Calculated properties

Mg diffusion along the coincidence interface of Rh(111) with O-terminated α-quartz SiO2(0001) (matched at 13:4 surface cells, rotated by 13.9°, SiO2 strained by -1.5% and -1.5%) was studied in GGA-PBEsol (remark: the same calculation in r2SCAN missed its lab check; an idealized interface; a lower state lies just beyond the searched zone), where its ΔE_sub of Mg relative to the most stable Mg state there equals 0.00 eV.
Within RPBE, Mg diffusion along the symmetric tilt grain boundary of hcp Ru with boundary plane (10-12) and tilt axis [1-210] (remark: the same calculation in r2SCAN missed its lab check) is found to have a ΔE_sub of Mg relative to the most stable Mg state there of 0.00 eV, an energy difference between the substitutional Mg–vacancy pair on Ru sites and the most stable state of Mg there of 1.08 eV and an excess energy of interstitial or interstitialcy Mg over the most favorable Mg state there of 3.47 eV.
Mg diffusion along the coincidence interface of Rh(111) with N-terminated TiN(111) (matched at 16:13 surface cells, rotated by 13.9°, TiN strained by -0.4% and -0.4%) was studied in r²SCAN (remark: this method missed its lab check; an idealized interface), where its ΔE_sub of Mg relative to the most stable Mg state there equals 0.00 eV and its energy difference between the substitutional Mg–vacancy pair on Rh sites and the most stable state of Mg there equals 0.40 eV.